Simulation summary

A Zr atom (in C7H12NOZr; bonded to O, N and 5 C, and to 2 O of the surface) of the adsorbed product of the step O-Zr(C5H5)(NMe2)2* + H2O → O-Zr(C5H5)(NMe2)(OH)* + HNMe2 (earlier: ZrCp(NMe2)3 binds at O-H and loses NMe2 as HNMe2) on hydroxylated monoclinic ZrO2(-111), with 4.5 bridging OH per nm² (coverage 0.75 per nm²) was studied in PBEsol ΔSCF on r²SCAN+rVV10 geometries (remark: its lab check passed, but had no case like this; its calibration, in a metal, may not carry over; the product may have lower forms; less sure for a transition metal in a compound), where its Zr 3d5/2 binding energy (referenced to the vacuum level of the adsorbate-free surface, calibrated to one measured line) equals 185.61 eV.